Formula	Space group	Functional	Electronic density of states near the Fermi level (within about 0.2 eV) [states/eV per atom]
PdTi2Si2	P4/mbm, No. 127	HSE06	0.341